rev-vdW-DF2 run on AlCl on Al/Ni-terminated NiAl(110) (remark: this method missed its lab check on binding energies) finished: harmonic-oscillator adsorption free energy at 10 Pa, 200 °C = -1.16 eV, harmonic-oscillator adsorption free energy at 10 Pa, 300 °C = -0.92 eV, harmonic-oscillator adsorption free energy at 10 Pa, 400 °C = -0.69 eV
RPBE on r2SCAN geometries run on MoN (molybdenum mononitride) (Pnma, #62), W diffusion via vacancies, on Mo's site, paired with a vacancy of Mo, axes b < c < a, rich limits set by the pure elements or spontaneous vacancies, ignoring other compounds (remark: the same calculation in r2SCAN missed its lab check; the perfect host can distort, which makes this less sure; diffusion in real samples may be far faster) finished: activation energy for diffusion including vacancy formation in the molybdenum-rich limit = 3.11 eV, activation energy for diffusion including vacancy formation in the nitrogen-rich limit = 2.67 eV
ωB97X-D3(BJ) run on gaseous WF5⁻, triplet, anion of: tungsten pentafluoride finished: W Hirshfeld charge = 0.54 e, minimum Hirshfeld atomic charge q(F) = -0.32 e, most positive Hirshfeld charge on a single F atom = -0.28 e, spin population (Hirshfeld) of the tungsten atom = 1.67, lowest Hirshfeld spin population on a single F atom = 0.02, highest F Hirshfeld spin population = 0.07
scalar-relativistic r2SCAN run on pair of neutral Li and Lu atoms in vacuum, lowest electronic state found, classical scattering by the repulsive part of the potential, Lu striking Li at rest, by laboratory energy (remark: not checked against measurements) finished: nuclear stopping cross section at 2621 eV = 409 eV Å², nuclear stopping cross section at 7863 eV = 642 eV Å², nuclear stopping cross section at 26211 eV = 965 eV Å², nuclear stopping cross section at 78634 eV = 1230 eV Å²
B2GP-PLYP-D3(BJ)//ωB97X-D3(BJ) run on CH⁻ formation from C2H3 by gas-phase DEA with loss of neutral CH2, parent molecule: vinyl radical (remark: not checked against measurements) finished: 0 K thermochemical limit for the reaction = 5.82 eV
harmonic transition-state theory on r2SCAN+rVV10//rev-vdW-DF2 run on the reaction NHNH* → 2 NH* on W(110) (remark: the same calculation in rev-vdW-DF2 missed its lab check on barriers) finished: decadic logarithm of the forward rate coefficient in s⁻¹ at 200 °C = 11.9, decadic logarithm of the forward rate coefficient in s⁻¹ at 300 °C = 12.2, decadic logarithm of the forward rate coefficient in s⁻¹ at 400 °C = 12.4, log10 of the reverse rate constant in s⁻¹ at 300 °C, per site at unit coverages = -13.0, reactive sticking coefficient at 300 °C (log10) = 0.0
ωB97M-V//ωB97X-D3(BJ) run on gaseous MoMe3⁻, anion of: trimethylmolybdenum (remark: a ground state's spin is unsure) finished: multiplicity of the most stable spin state = 5
DLPNO-CCSD(T)/CBS//B3LYP-D4 plus ωB97M-V/SMD solvation run on aqueous-phase hydrolysis of the Si-O linkage by water in the Si(OSiH3)2F-OSiH3 cluster representing SiO2, 3 further explicit waters, in pure water, associative path (remark: this method missed its lab check) finished: Gibbs free energy of the reactant complex relative to the separated reactants at 25 °C = 27.1 kJ mol⁻¹, Gibbs free energy of the first transition state (Si-O bond formation) relative to the separated reactants at 25 °C = 55.4 kJ mol⁻¹, G(first intermediate, adduct) − G(separated reactants) at 25 °C = 47.0 kJ mol⁻¹, free energy of the second transition state (2 hydrogen transfers) with respect to the isolated reactants at 25 °C = 82.6 kJ mol⁻¹, G_rel of intermediate 2 (adduct, 25 °C, reference: reactants at infinite separation) = 74.4 kJ mol⁻¹, G_rel of the 3rd intermediate (adduct, T = 25 °C, zero at isolated reactants) = 63.5 kJ mol⁻¹